First-principles data

MoSi₄C₅ (P3m1), uniaxially strained by +3% along [0001] / PBEsol / mean transverse strain: -0.441 %
ordered Cd₀.₅Hg₀.₅S (P3m1), using the CdHgSe₂ cell parameters / PBEsol / mean distance to the nearest neighbour: 2.641 Å / mean distance from the S site to its 4 nearest neighbours: 2.647 Å
Mg3CdZn2Te6 (P3m1) / PBEsol / volume: 32.2 Å³ per atom
YB₆ (Pm3̄m) / PBEsol (remark: without LO-TO splitting) / highest zone-center phonon: 1369 cm⁻¹
Ni₃Co₃FeMn (P4̄m2) / PET-OMat-S (machine-learned potential) / lowest optical phonon at the zone centre (negative if imaginary): 156.7 cm⁻¹
Ag₄SrSb₂ (R3̄m) / revPBE / density of states within about 0.2 eV of the Fermi level: 0.129 states/eV per atom
Ag2HgSnSe4 (I-42m) / TPSS (remark: doubtful: it includes the strain energy of another functional's geometry) / formation energy: -0.18 eV per atom
ordered Sn₀.₅Ge₀.₅S₂ (I4̄), uniaxially strained by +0.8% along [100] / mBJ / theoretical band gap: 2.97 eV
Sn₂LaKO₆ (I4̄2m) / MACE-MPA-0 (machine-learned potential) (remark: without LO-TO splitting) / highest zone-center phonon: 697 cm⁻¹
NiCo₃Fe₄ (Cmmm), +3% shear deformation between [100] and [010] / EAM (force field) / energy relative to the unstrained cell: 3.931 meV/atom / shear stress: 3.680 GPa
TiGe₂O₆ (C222) / PW91 / formation energy: -1.94 eV per atom
PbSnSSe (P-6m2), at 0.5 GPa / HSE06 / theoretical smallest direct gap: 1.128 eV